Calculated properties

[transition-state theory with Eckart tunneling on ωB97M-V//ωB97X-D3(BJ)] gas-phase abstraction by CH₃ from Rh(N,N'-dimethylacetamidinate)(CO)₂, giving Rh(CH₃NC(CH₂)NCH₃)(CO)₂ + CH₄, Me-amd: N,N'-dimethylacetamidinate (remark: not checked against measurements): decadic logarithm of the reaction rate constant in cm³ per molecule per second at 100 °C in the high-pressure limit = -18.9, decadic logarithm of the reaction rate constant in cm³ per molecule per second at 200 °C in the high-pressure limit = -17.9, decadic logarithm of the reaction rate constant in cm³ per molecule per second at 300 °C in the high-pressure limit = -17.2, decadic logarithm of the reaction rate constant in cm³ per molecule per second at 400 °C in the high-pressure limit = -16.7
[rev-vdW-DF2] *CH₃CHCH₂ → *CH₃CCH₂ + *H on Ni₂Al₃(101̄1) (Al-terminated) (remark: this method missed its lab check): activation barrier relative to the adsorbed reactant = 1.23 eV, apparent activation barrier, referenced to the gas-phase reactant = -0.34 eV
[LAK on r2SCAN geometries] amorphous ternary oxide containing indium and gallium in a mole ratio of 2 to 1, In atom (bonded to 5 O; 3.82 Å from the defect) at interstitial H (charge -1; as H on metal; nearest metals In at 2.0 Å, In at 2.0 Å, Ga at 3.0 Å, Ga at 3.2 Å and In at 3.5 Å) (remark: such values missed their lab check, which had only other elements; a learned potential made the glass; usually not the lowest form at this charge; includes a lasting rearrangement of the glass): QCC C_Q for In-115 = -130 MHz
[ωB97X-D3(BJ)] the gas-phase ligand exchange SiH3N(CH3)2 + SiH(CH3)3 → SiH4 + Si(CH3)3(N(CH3)2): activation entropy ΔS‡ at 298 K and 1 bar for the singlet pathway from isolated reactants = -198.5 J/(mol K), ZPVE term in the enthalpy barrier for the singlet channel with respect to infinitely separated reactants = 8.7 kJ/mol
[PBEsol ΔSCF on r2SCAN+rVV10 geometries] bare m-HfO₂(1̄11) surface, Cl atom (in Cl5W; bonded to W, and to Hf of the surface; one of 2 alike) of reacted WCl6 (split into Cl5W (on Hf and O) and Cl (on Hf)), surface concentration Γ = 0.76 nm⁻² (remark: not checked against measurements; other products may be lower): Cl 2p3/2 XPS chemical shift referenced to the Cl atom bonded to W in the free WCl₆ molecule = -1.58 eV
[harmonic transition-state theory on r2SCAN+rVV10//rev-vdW-DF2] CH₂OH* → CHOH* + H* on Ir(100) (remark: the same calculation in rev-vdW-DF2 missed its lab check on barriers; the saddle is mainly another motion than the bond's breaking): log10 of the forward rate constant in s⁻¹ at 200 °C = 9.8, log10 of the forward rate constant in s⁻¹ at 300 °C = 10.4, log10 of the forward rate constant in s⁻¹ at 400 °C = 10.9, log10 of the reverse rate constant in s⁻¹ at 300 °C, per site at unit coverages = 3.4
[r²SCAN] As at the Σ5 (310)[001] symmetric tilt grain boundary in bcc Mo, substituting on the most open Mo site, one solute atom per 0.78 nm² (remark: this method missed its lab check): energy change on moving the solute from a substitutional site in bulk Mo to the segregation site = -0.82 eV
[DD-PBE0 on HSE06 geometries] c-indium oxide, complex of Sn incorporated on the In sublattice and Zn incorporated on the In sublattice (Sn_In–Zn_In), charge +1, spin 1/2, on the In site with 6 O at a mean 2.19 Å and the In site with 6 O at a mean 2.19 Å, about C1 symmetry, nucleus: In with 6 O at 2.12 to 2.29 Å, 4.79 Å from the atom with the most spin (remark: a lower, rearranged state exists): CQ(¹¹⁵In) = -108 MHz, spin-up minus spin-down electron count in the atom's Voronoi cell = 0.000 electrons
[rev-vdW-DF2//r2SCAN+rVV10] bare m-ZrO₂(001) surface, etch step PF3(g) → F (on 2 Zr) + PF2 (on 1 O and 1 Zr), with the surface's Zr-O parted (PF3 breaking its P-F bond), cell area 1.07 nm² (remark: not checked against measurements; the surface is metastable, as it has a lower form): ΔE‡ relative to the adsorbed state = 0.08 eV, transition-state energy vs. reactants at infinite separation = -0.55 eV, Eb,rev = 2.20 eV, highest overall barrier between any state and a later state on the energy profile = 0.08 eV
[r2SCAN+rVV10] MgCp2 adsorbed on bare InP(110), non-dissociative adsorption, θ = 0.68 nm⁻² (remark: this method missed its lab check; partly dissociated, with a bond stretched by over 18%): E_ads (negative for stable adsorption) = -1.19 eV
[r2SCAN+rVV10] vitreous CaMgSi₂O₆, reaction Mg-O + NH3 → Mg-NH2 + H-O of one molecule with one Mg-O bond, at one 1.97 Å Mg–O bond chosen for a low-energy product, with the attacked Mg bonded to 4 O and the leaving O bonded to 1 Si and 2 Mg at 112° and 125° to the bond (remark: a learned potential made the glass; other bonds change too; the attacked bond doesn't fully break): ZPE of the transition state minus that of the free gas and the empty glass = 0.08 eV, zero-point energy correction to the reaction energy (relative to the free gas and the empty glass) = 0.10 eV
[optB88-vdW//rev-vdW-DF2] dissociation step AlH(CH₃)₂(ad) → AlH(CH₃)(ad) + CH₃(ad) on Al/Rh-terminated RhAl(110) precovered with 15.8 × 10¹⁴ Rh atoms/cm², A = 1.01 nm² (remark: the same calculation in rev-vdW-DF2 missed its lab check on clean surfaces' barriers; the barrier may be far too high, as the top wasn't joined to the reactant; no saddle, as the path falls straight to the products): highest energy on the proposed pathway, relative to the vapor-phase reactant = -2.83 eV
[rev-vdW-DF2] subsurface interstitial O under the Co/Si-terminated CoSi2(110) surface, the most weakly bound atom of an adsorbed layer of 4.9 O atoms/nm² (4 per cell), with the others left on the surface, most stable site 2.15 to 4.3 Å deep: largest O-induced displacement of a host atom (all O atoms in the cell combined) = 0.56 angstrom, E_strain of the host lattice (whole cell, due to all O atoms) = 1.48 eV
[r²SCAN] RuTi (#221), nitrogen trapped by the ruthenium vacancy, nitrogen with 1 Ru and 4 Ti in its coordination shell (remark: not checked against measurements): binding energy of interstitial nitrogen to the vacancy excluding ZPE (positive for attraction) = 1.72 eV, ZPE-corrected binding energy of interstitial nitrogen to the vacancy (positive for attraction) = 1.72 eV
[r2SCAN ΔSCF on r2SCAN+rVV10 geometries] pristine tungsten (110) substrate, C atom (bonded to 3 C, and to W of the surface) of intact adsorbed Ru(EtCp)2, surface concentration Γ = 0.88 nm⁻² (remark: its lab check passed, but had no case like this; partly dissociated, with a bond stretched by over 18%): C 1s binding energy (referenced to the Fermi level, calibrated to one measured line) = 283.80 eV
[PBEsol ΔSCF on HSE06 geometries] HfO₂/SiO₂ bilayer on (001) silicon, Si atom (bonded to 1 O at 1.62 Å and 3 Si at 2.32 to 2.35 Å; bonded to the added O; 4.7 Å into the Si from the Si/SiO2 interface at the channel's upper face) at interstitial O (charge 0; 3.5 Å into the Si from the Si/SiO2 interface at the channel's upper face) in a stack (remark: atoms' shifts narrowly missed their lab check; one small model of the interface; the frozen core made Si's shifts 12% too large in test molecules): Si 2p core-level shift relative to the mean binding energy inside defect-free Si = 0.60 eV, Si 2p ΔBE (initial-state part, ref. mean BE inside the Si without the defect) = 0.30 eV, total minus initial-state Si 2p binding energy shift, both relative to the interior average of the defect-free Si = 0.30 eV
[harmonic transition-state theory on RPBE//rev-vdW-DF2] the reaction RuH2(PF3)* → RuH2* + PF3* on Al/Ru-terminated RuAl(110) (remark: a ligand is bound by another atom than usual; the saddle has no imaginary mode on a rigid slab): log10 of the forward rate constant in s⁻¹ at 200 °C = 12.5, log10 of the forward rate constant in s⁻¹ at 300 °C = 12.6, log10 of the forward rate constant in s⁻¹ at 400 °C = 12.7
[r2SCAN+rVV10] α-cristobalite SiO2(101) with 4.9 single silanols per nm², reaction O-Si(SiCl3)Cl2* + iPrOH → O-Si(SiCl3)Cl(OiPr)* + HCl (co-reactant's ligand exchange; following O-H* + Si2Cl6 → O-Si(SiCl3)Cl2* + HCl; the grafted Si is bonded to one O of the surface; SiCl3 = trichlorosilyl), 1.63 nm² cell: pre-reaction HOMO level of the slab relative to E_vac = -7.78 eV, position of the initial slab's lowest empty electronic state relative to E_vac = -1.76 eV, μz(TS) − μz(initial surface) per cell with z pointing out of the surface = 0.05 e Å, net Hirshfeld charge on the reacting Si centre at the saddle point = 0.37 e
[r²SCAN] amorphous phase of In-Ga-Zn-O with 1:1:2 cation stoichiometry, O atom (bonded to 2 In and 2 Zn; 3.01 Å from the defect) at interstitial H (charge -1; as a hydroxyl; nearest metals Zn at 2.5 Å, Zn at 2.6 Å, Zn at 2.6 Å, Zn at 2.6 Å and In at 2.7 Å) (remark: such values missed their lab check; a learned potential made the glass; it may ionize in a larger cell; metals trap two of the electrons, and in HSE06 such forms are almost never as stable as charge +1; includes a lasting rearrangement of the glass): C_Q(¹⁷O) = 2.10 MHz, electric-field-gradient (EFG) asymmetry η = 0.42
[r²SCAN] orthorhombic Pca2_1 ZrO₂:Sr (3.12% of cation sites) with compensating vacancies on 1.56% and additional uncompensated vacancies on 3.12% of the O sites, fully relaxed, one Zr₃₁SrO₆₁ special quasirandom structure (SQS), single-domain, x_1 along the long axis and x_3 along P, with P referenced to fluorite (remark: not checked against measurements): elastic tensor component C11 = 326 GPa, elastic tensor component C22 = 352 GPa, elastic tensor component C33 = 348 GPa, elastic tensor component C23 = 119 GPa, elastic tensor component C13 = 103 GPa, elastic tensor component C12 = 129 GPa
[LAK on r2SCAN geometries] amorphous ternary oxide containing indium and zinc in a mole ratio of 1 to 5, Zn atom (bonded to 4 O; to 3 O without the defect; 3.90 Å from the defect) at an O vacancy holding one H (charge +1; as H on metal; the missing O was bonded to 1 In and 3 Zn; nearest metals In at 2.0 Å, Zn at 2.1 Å, Zn at 2.3 Å, Zn at 3.1 Å and Zn at 3.2 Å) (remark: such values missed their lab check; a learned potential made the glass): electric quadrupole interaction constant C_Q(⁶⁷Zn) = 32.5 MHz
[TASK] oxygen vacancy with added NH near the interface of monoclinic HfO₂(001) on amorphous SiO₂, depth in a-SiO₂ = 2.0 Å, relative to interface 1 (remark: one site in one model; includes a wider rearrangement of the stack; the same calculation in HSE06 missed its lab check): ε(+4/+3) − E_VBM (monoclinic HfO₂) = 0.06 eV
[r2SCAN on r2SCAN+rVV10 geometries] 2H-phase WS₂ (P63/mmc) with 1% I-for-S substitution (dopant concentration 3.7×10²⁰ cm⁻³), layered crystal in bulk form, neutral dopant superlattice, r2SCAN+rVV10 cell parameters of the undoped host, SOC excluded (remark: not checked against measurements; its carriers are neither clearly free nor bound): relative conduction band velocity at EF assuming one electron per dopant (doped over undoped, with the dopant-array band-folding correction) = 0.82, unfolded CB spectral weight at EF assuming 1 e⁻ per dopant = 56 %, I-derived fraction of the conduction band (CB) at the nominal Fermi level for one electron per impurity = 6.6 %, conduction-band character from the original atom on the dopant site before substitution, at the one-electron-per-dopant Fermi level = 0.3 %
[r²SCAN] InGaZnO4 (P2/m), W on In's site next to interstitial O, with its cations ordered, on the In site with 6 O neighbours at a mean 2.19 Å, net spin 0 μB at charge +3 and 1 μB at charge +2, in a metastable form at charge +2 (remark: one charge is never the lowest (negative U); such barriers missed their lab check, and real ones can be far lower): height of the crossing point above the initial-state minimum in the configuration coordinate diagram, electron capture at q = +3 = 0.06 eV, height of the crossing point above the initial-state minimum in the configuration coordinate diagram, hole capture at q = +2 = 0.11 eV
[HISS] alpha-Al2O3 (R-3c), Ag on Al's site, net spin 1 μB at charge -1 and 0 μB at charge -2 (remark: such values missed their lab check): emission linewidth at 0 K for electron capture by the -1 charge state = 0.65 eV, free-to-bound emission linewidth at 0 K (hole capture in charge state -2) = 0.60 eV
[ωB97X-D3(BJ)] reactant complex of the gas-phase abstraction Rh(EtCp)(cod) + OH → Rh(cyclo[CH2CH2CHCHCH2CHCHCH])(EtCp) + H2O, doublet; cod: 1,5-cyclooctadiene: ΔS(298 K, 1 bar) relative to separated reactants = -139.1 J/(mol K), length of the additional Rh-O bond between the two reactants = 2.26 angstrom, Mayer bond order of the extra rhodium–oxygen bond connecting the two reactant fragments = 0.64, sum of Hirshfeld charges on the atoms of the first reactant = 0.35 e, summed atomic spin populations Σρ_spin of the reactant 1 fragment = 0.74
[G0W0@ωB97X-D3(BJ)//ωB97X-D3(BJ)] gaseous Ir(hfac)(C2H4), name: (ethylene)(hexafluoroacetylacetonato)iridium (remark: not checked against measurements): binding energy of the occupied level numbered 25 from the HOMO, degenerate sets counted once = 20.6 eV, binding energy of the occupied level numbered 26 from the HOMO, degenerate sets counted once = 21.3 eV, binding energy of the occupied level numbered 27 from the HOMO, degenerate sets counted once = 22.3 eV, binding energy of the occupied level numbered 28 from the HOMO, degenerate sets counted once = 24.0 eV, binding energy of the occupied level numbered 29 from the HOMO, degenerate sets counted once = 24.6 eV, binding energy of the occupied level numbered 30 from the HOMO, degenerate sets counted once = 25.9 eV
[rev-vdW-DF2 with HSE06 band edges] Al₇BN₈ (#8), Nb incorporated on the Al sublattice (Nb_Al), ordered alloy, Wyckoff 4b, NN: 4 N, d_avg = 1.90 Å, Δμi = 0 vs. pure elements (remark: not checked against measurements): defect formation energy at mid-gap = 2.55 eV, stable charge state q at midgap EF = 2 e
[r²SCAN] MoP (P-6m2), Na migration by the vacancy mechanism, on Mo's site, paired with a vacancy of Mo (remark: this method missed its lab check; a structure wasn't relaxed in its final electronic state): Q at fixed vacancy concentration = 3.71 eV
[rev-vdW-DF2] single manganese adatom supported on monolayer ZrS₂ in the 1T phase (remark: the same calculation in r2SCAN+rVV10 missed its lab check on metal adatoms; a closer site of lower spin may have been missed): adatom adsorption energy, E_ads = E(slab+atom) − E(slab) − E(atom) = -3.066 eV
[HSE] O vacancy with added Cl near the interface of nitrided SiO2 on the polar faces of 4H-SiC, interface 1, 4H-SiC(0001) (Si face) against nitrided a-SiO₂, site 0.9 Å into the SiO₂ (remark: one site in one model; this method missed its lab check): isotropic 29Si hyperfine splitting constant of the atom bearing the most spin density, in the 0 charge state = -1079.9 MHz
[HSE06 on r2SCAN geometries] amorphous phase of In-Ga-Zn-O with 2:1:3 cation stoichiometry, Zn atom (neighbours O at 1.99, 2.01 and 2.07 Å; H at 1.66 Å; nearest metal Zn at 2.88 Å; 1.66 Å from the defect) at interstitial H (charge -1; as H on metal; nearest metals Zn at 1.7 Å, Zn at 1.7 Å, Zn at 2.6 Å, Zn at 2.7 Å and Zn at 3.0 Å) (remark: such values missed their lab check; a learned potential made the glass; usually not the lowest form at this charge; includes a lasting rearrangement of the glass): electric quadrupole interaction constant C_Q(⁶⁷Zn) = 20.6 MHz, electric-field-gradient (EFG) asymmetry η = 0.26